DFT results

With r2SCAN+rVV10, we obtain for the reaction O-H* + InMe3 → O-InMe2* + CH4 (first ligand exchange) on hydroxylated bixbyite Y2O3(111) surface with a bridging OH density of 3.1 nm⁻² (in-plane supercell area 1.94 nm²) (remark: this method missed its lab check on barriers) an activation barrier relative to the adsorbed state of 1.28 eV, an apparent barrier referenced to separated reactants of -0.67 eV and an energy barrier of the reverse surface reaction, from adsorbed products of 1.24 eV. With r2SCAN on HSE06 geometries, we obtain for Li on Ga's site next to interstitial H in beta-Ga2O3 [C2/m] (charge +1, spin 1, on the Ga site with 4 O at a mean 1.84 Å, about Cs symmetry, nucleus: Ga with 6 O at 1.93 to 2.07 Å, 2.0 Å from the atom with the most spin, mean of 2 alike) a CQ(⁶⁹Ga) of 10.8 MHz and a ∫(ρ↑ − ρ↓) dV over the atom's Voronoi cell of -0.007 electrons. Calculations on an O atom (bonded to 2 In, 1 Ga and 2 Zn at 2.08 to 2.33 Å) in a-In–Ga–Zn–O with cation ratio In:Ga:Zn = 3:1:1 (no defects, quench #8) with r2SCAN meta-GGA (remark: such values missed their lab check; a learned potential made the glass) yield a C_Q(¹⁷O) of 2.14 MHz and a quadrupolar asymmetry of 0.87. Calculations on a Zn atom (neighbours O at 1.85, 1.97, 2.05 and 2.29 Å; nearest metal Zn at 2.67 Å; 2.03 Å from the defect) at an O vacancy (charge +2; the missing O was bonded to 4 Zn; nearest metals Zn at 1.9 Å, Zn at 2.0 Å, Zn at 2.1 Å, Zn at 2.9 Å and Zn at 3.3 Å) in amorphous oxide of In and Zn in the atomic ratio 1:5 with r2SCAN ΔSCF (remark: not checked against measurements; a learned potential made the glass; without the cell's charged background, about 0.2 eV higher per unit of positive charge) yield a Zn 2p core-level shift (CLS) from the mean Zn binding energy in the pristine film of 0.45 eV. Calculations on an O atom (bonded to 1 Ga and 3 Zn; 2.73 Å from the defect) (the lower in coupling of 2 such) at an O vacancy (charge +2; the missing O was bonded to 2 Ga and 2 Zn; nearest metals Ga at 1.8 Å, Ga at 2.0 Å, Zn at 2.1 Å, Zn at 2.6 Å and Zn at 3.4 Å) in amorphous oxide of Ga and Zn in the atomic ratio 1:1 with LAK on r2SCAN geometries (remark: such values missed their lab check; a learned potential made the glass) yield a C_Q(¹⁷O) of -3.68 MHz. Calculations on the ligand transfer F* + Ga(CH3)3 → CH3* + GaF(CH3)2, which hands CH3 to a top Zr atom (originally bonded to 6 F) on β-ZrF4(-111) (1.80 nm² cell) with r2SCAN+rVV10 yield a transition-state Bader charge of the reacting Zr atom of 2.77 e, a transition-state Bader charge of the reacting F atom of -0.74 e, a transition-state Bader charge of the reacting Ga atom of 1.46 e and a transition-state Bader charge of the reacting C atom of -0.47 e. Calculations on an O atom (bonded to 2 In, 1 Ga and 1 Zn; 3.04 Å from the defect) at interstitial H (charge -1; as H on metal; nearest metals Zn at 1.7 Å, In at 1.8 Å, In at 2.8 Å, In at 2.8 Å and Ga at 3.4 Å) in a-In–Ga–Zn–O with cation ratio In:Ga:Zn = 3:1:2 with LAK on r2SCAN geometries (remark: such values missed their lab check; a learned potential made the glass; usually not the lowest form at this charge) yield a C_Q(¹⁷O) of 1.45 MHz. With rev-vdW-DF2 with HSE06 band edges, we obtain for a cadmium dopant on a strontium site (CdSr) in Aurivillius-phase SrBi2Ta2O9 [Cmc2_1, #36] (Δμi = 0 for all elements, relative to the elemental phases) (remark: not checked against measurements) a formation energy with the Fermi level at midgap of 5.03 eV and a preferred defect charge q with the electron chemical potential at mid-gap of 0.00 e.